DFT results

Compound & System & Functional & Remark & q for E_VBM ≤ EF ≤ E_CBM in a-In3GaZn2O8 [e] \\
\hline
near-interface oxygen vacancy in a-Al2O3/a-In3GaZn2O8 & 0.4 Å deep in the a-Al2O3 layer measured from interface 1, bonded to 3 Al & HISS & one site in one model; shallow levels aren't counted; a lower structure may be missing & 2 \\